First-principles data

Ag2Ni7 (P-31m, #162), neutral Ni-on-Ag antisite, 27-atom host supercell, Ni-rich regime
functional: rVV10
remark: doubtful: it includes the strain energy of another functional's geometry
energy of formation: -0.04 eV

PdPbCs2Cl6 (Fm-3m, #225), neutral Pb-on-Pd antisite, 40-atom supercell, elemental reference states
functional: DFT (PBEsol)
energy of formation: -1.38 eV

Sr15Ba (P4/mmm, #123), neutral Sr-site vacancy (site 3 of 7), 32-atom host supercell, Sr-rich regime
functional: HSE06 hybrid DFT
remark: doubtful: it includes the strain energy of another functional's geometry
energy of formation: 1.08 eV

AlB3P4 (R3m, #160), neutral B-site vacancy (site 2 of 3), 32-atom supercell, elemental reference states
functional: r2SCAN+D3(BJ)
energy of formation: 3.75 eV